RhCo3 [#11], -3% biaxial strain in the (100) plane by DFT-LDA -> density of states within about 0.2 eV of the Fermi level 1.321 states/eV per atom, spin polarisation near the Fermi level 5.64 %, largest spin moment on one atom 1.406 μB, energy relative to the unstrained cell 27.88 meV/atom, mean in-plane stress, positive in tension -14.07 GPa
MgZn4S3Se2 [R3m], -2.4% biaxial strain in the (0001) plane, other dimensions held by rSCAN -> mean electron effective mass 0.19 m_e
Nb2BO [#166] by MACE-MPA-0 (machine-learned potential) -> volume 11.8 Å³/atom
AgCu2Al3 [Fmm2], -0.8% biaxial strain in the (001) plane by DFT (r2SCAN) -> lattice constant a 4.689 Å, lattice constant b 8.827 Å, lattice constant c 8.483 Å, density 5.977 g/cm³, mean distance to the nearest neighbour 2.495 Å, shortest distance from Cu to its first shell of neighbours 2.344 Å
W5Ge3 [#193], +1% biaxial strain in the (10-10) plane by DFT (PBEsol) -> density of states within about 0.4 eV of the Fermi level 0.697 states/eV per atom, energy relative to the unstrained cell 3.405 meV/atom, mean in-plane stress, positive in tension 3.421 GPa
RhCo3Ni4Al8 [#123] by DFT-LDA -> lattice constant a 2.831 Å, lattice constant c 22.77 Å, density 6.646 g/cm³, mean distance to the nearest neighbour 2.446 Å, shortest distance from Ni to its first shell of neighbours 2.451 Å, longest distance from Ni to its first shell of neighbours 2.831 Å
TaNbCN [#8], Cm order with 75% unlike pairs by DFT (PBEsol) -> calculated band gap 0.00 eV
TaNbS2Te2 [#187], -3% biaxial strain in the (0001) plane by PBE+D3(BJ) -> strain normal to the (0001) plane 3.648 %
Hf3N2 [R3m] by DFT (PBEsol) -> density of states within about 0.2 eV of the Fermi level 0.588 states/eV per atom
Ag2I3 [R-3c] by DFT (r2SCAN) (remark: doubtful: it includes the strain energy of another functional's geometry) -> formation energy -0.33 eV/atom
MgCd2ZnO4 [#156], +2.4% biaxial strain in the (10-10) plane, other dimensions held by DFT (PBEsol) -> mean distance to the nearest neighbour 2.070 Å, shortest distance from Mg to its first shell of neighbours 2.003 Å, longest distance from Mg to its first shell of neighbours 2.070 Å
VSnSe4 [#164] by PBE+D3(BJ) -> lattice constant a 3.648 Å, lattice constant c 11.65 Å, density 6.004 g/cm³, mean distance to the nearest neighbour 2.612 Å